Simulation summary

Crystal  System  Functional  Remark  E_seg at the most stable segregation site, relative to an interstitial site in bulk Mo (negative if bound) [eV]
H at the Σ11 (113)[1-10] symmetric tilt grain boundary in bcc Mo  one solute atom per 0.99 nm²  RPBE  the same calculation in r2SCAN missed its lab check  -0.87